Simulation summary

a-InGaZnO4 cooled at a rate of 270 × 10¹² K/s, In atom (bonded to 6 O; 3.53 Å from the defect) (the lower in coupling of 2 such) at an O vacancy with one H 2.7 Å away (charge -1; as H on metal; the missing O was bonded to 1 In, 1 Ga and 1 Zn; the metals nearest to the vacant site are In at 1.3 Å, Ga at 1.6 Å, Zn at 2.7 Å, In at 3.1 Å and Ga at 3.4 Å) by HSE06 on r2SCAN geometries (remark: such values missed their lab check, which had only other elements; a learned potential made the glass; metals trap two of the electrons, and in HSE06 such forms are almost never as stable as charge +1) -> quadrupole coupling C_Q of ¹¹⁵In -238 MHz
amorphous In-Zn oxide (In:Zn = 2:1), In atom (bonded to 5 O; 2.62 Å from the defect) at two interstitial H from a split H2 (charge 0; as one H on metal and a hydroxyl; the metals nearest to either H are Zn at 1.8 Å, In at 2.0 Å, Zn at 2.5 Å, In at 2.6 Å and In at 2.6 Å) by HSE06 on r2SCAN geometries (remark: such values missed their lab check, which had only other elements; a learned potential made the glass) -> quadrupole coupling C_Q of ¹¹⁵In 193 MHz
amorphous In-Ga-O with In:Ga = 1:2, In atom (bonded to 5 O at 2.08 to 2.22 Å), defect-free quenched configuration #4 by HSE06 on r2SCAN geometries (remark: such values missed their lab check, which had only other elements; a learned potential made the glass) -> quadrupole coupling C_Q of ¹¹⁵In 314 MHz
amorphous In-Ga-Zn oxide (In:Ga:Zn = 10:1:1), In atom (bonded to 6 O; to 5 O without the defect; 2.75 Å from the defect) at interstitial H (charge +1; as a hydroxyl; nearest metals Ga at 2.4 Å, In at 2.6 Å, In at 2.8 Å, In at 2.9 Å and Zn at 3.2 Å) by LAK on r2SCAN geometries (remark: such values missed their lab check, which had only other elements; a learned potential made the glass; includes a lasting rearrangement of the glass) -> quadrupole coupling C_Q of ¹¹⁵In -237 MHz
amorphous In-Ga oxide (In:Ga = 2:1), In atom (bonded to 5 O; to 6 O without the defect; 2.31 Å from the defect) at an O vacancy (charge +2; the missing O was bonded to 4 In; nearest metals In at 1.8 Å, In at 2.3 Å, In at 2.5 Å, In at 2.8 Å and Ga at 3.5 Å) by LAK on r2SCAN geometries (remark: such values missed their lab check, which had only other elements; a learned potential made the glass; includes a lasting rearrangement of the glass) -> quadrupole coupling C_Q of ¹¹⁵In -299 MHz
amorphous InGaZnO_x (In/Ga/Zn molar ratio 2/3/1), In atom (bonded to 5 O; 3.94 Å from the defect) at an O vacancy (charge +2; the missing O was bonded to 2 In, 1 Ga and 1 Zn; nearest metals In at 2.3 Å, Zn at 2.3 Å, In at 2.9 Å, Ga at 2.9 Å and Ga at 3.4 Å) by HSE06 on r2SCAN geometries (remark: such values missed their lab check, which had only other elements; a learned potential made the glass) -> quadrupole coupling C_Q of ¹¹⁵In -232 MHz
amorphous In-Ga-O with In:Ga = 3:1, In atom (neighbours O at 1.99, 2.01, 2.08 and 2.13 Å; nearest metal Ga at 3.14 Å; 2.59 Å from the defect) at interstitial H (charge +1; as a hydroxyl; nearest metals Ga at 2.5 Å, In at 2.6 Å, In at 2.9 Å, In at 3.0 Å and In at 3.1 Å) by HSE06 on r2SCAN geometries (remark: such values missed their lab check, which had only other elements; a learned potential made the glass) -> quadrupole coupling C_Q of ¹¹⁵In -256 MHz, field-gradient asymmetry η 0.78
amorphous In-Zn-O with In:Zn = 5:1, In atom (bonded to 5 O at 2.05 to 2.50 Å), defect-free quenched configuration #7 by r2SCAN meta-GGA (remark: such values missed their lab check, which had only other elements; a learned potential made the glass) -> quadrupole coupling C_Q of ¹¹⁵In 194 MHz, field-gradient asymmetry η 0.71
amorphous In-Zn-O with In:Zn = 1:1, In atom (bonded to 5 O; to 6 O without the defect; 2.80 Å from the defect) at interstitial H (charge -1; as a hydroxyl; nearest metals Zn at 2.5 Å, Zn at 2.7 Å, In at 2.8 Å, In at 2.8 Å and In at 3.0 Å) by r2SCAN meta-GGA (remark: such values missed their lab check, which had only other elements; a learned potential made the glass; it may ionize in a larger cell; metals trap two of the electrons, and in HSE06 such forms are almost never as stable as charge +1) -> quadrupole coupling C_Q of ¹¹⁵In 207 MHz, field-gradient asymmetry η 0.40
amorphous In2O3, In atom (bonded to 6 O at 2.11 to 2.35 Å) (the lower in coupling of 2 such), defect-free, quenched sample 5 by r2SCAN meta-GGA (remark: such values missed their lab check, which had only other elements; a learned potential made the glass) -> quadrupole coupling C_Q of ¹¹⁵In -126 MHz, field-gradient asymmetry η 0.67
amorphous InGaZnO_x (In/Ga/Zn molar ratio 3/1/1), In atom (bonded to 6 O; 3.74 Å from the defect) at an O vacancy (charge +2; the missing O was bonded to 2 In and 1 Ga; nearest metals Ga at 2.1 Å, In at 2.2 Å, In at 2.3 Å, In at 3.1 Å and Zn at 3.4 Å) by HSE06 on r2SCAN geometries (remark: such values missed their lab check, which had only other elements; a learned potential made the glass) -> quadrupole coupling C_Q of ¹¹⁵In 178 MHz
amorphous In-Ga-Zn oxide (In:Ga:Zn = 5:1:3), In atom (bonded to 6 O at 2.13 to 2.37 Å), defect-free, quenched sample 6 by HSE06 on r2SCAN geometries (remark: such values missed their lab check, which had only other elements; a learned potential made the glass; the sign means little, as η is near 1) -> quadrupole coupling C_Q of ¹¹⁵In 101 MHz
amorphous In-Ga-Zn oxide (In:Ga:Zn = 1:1:2), In atom (bonded to 5 O and 1 H; to 6 O without the defect; 1.91 Å from the defect) at an O vacancy holding two H (charge 0; as two H on metals; the missing O was bonded to 2 In and 2 Zn; nearest metals Zn at 1.8 Å, In at 2.2 Å, In at 2.4 Å, Zn at 2.6 Å and Ga at 3.3 Å) by LAK on r2SCAN geometries (remark: such values missed their lab check, which had only other elements; a learned potential made the glass) -> quadrupole coupling C_Q of ¹¹⁵In -183 MHz
amorphous InGaZnO_x (In/Ga/Zn molar ratio 2/1/3), In atom (bonded to 5 O at 2.04 to 2.28 Å), defect-free quenched configuration #3 by HSE06 on r2SCAN geometries (remark: such values missed their lab check, which had only other elements; a learned potential made the glass) -> quadrupole coupling C_Q of ¹¹⁵In -227 MHz
amorphous In-Ga oxide (In:Ga = 1:1), In atom (neighbours O at 2.07, 2.12, 2.16, 2.33 and 2.40 Å; H at 1.81 Å; nearest metal Ga at 3.01 Å; 1.81 Å from the defect) at an O vacancy holding one H (charge -1; as H on metal; the missing O was bonded to 2 In and 1 Ga; nearest metals Ga at 1.5 Å, In at 1.8 Å, In at 2.3 Å, Ga at 3.0 Å and Ga at 3.3 Å) by r2SCAN meta-GGA (remark: such values missed their lab check, which had only other elements; a learned potential made the glass; it may ionize in a larger cell; metals trap two of the electrons, and in HSE06 such forms are almost never as stable as charge +1; the sign means little, as η is near 1) -> quadrupole coupling C_Q of ¹¹⁵In -191 MHz, field-gradient asymmetry η 0.92
amorphous InGaZnO_x (In/Ga/Zn molar ratio 5/1/6), In atom (bonded to 6 O; 3.99 Å from the defect) at an O vacancy (charge 0; the missing O was bonded to 3 In and 1 Zn; nearest metals Zn at 1.6 Å, In at 2.1 Å, In at 2.3 Å, In at 2.8 Å and In at 2.9 Å) by LAK on r2SCAN geometries (remark: such values missed their lab check, which had only other elements; a learned potential made the glass) -> quadrupole coupling C_Q of ¹¹⁵In 172 MHz